DFT results

| Formula | Symmetry | Case | Method | Remark | Result |
|---|---|---|---|---|---|
| Cs2Li2ThSe4 | C2/m, #12 | neutral antisite lithium on the selenium sublattice (Li_Se) (3-fold site), 27-atom cell, from the pure elements | DFT (LDA) | doubtful: it includes the strain energy of another functional's geometry | energy of formation 5.19 eV |
| Sc4InAl | - | (11-20) film, about 7 Å thick, with Cd for the outermost Al | DFT-HSE06 | - | calculated bandgap 0.00 eV |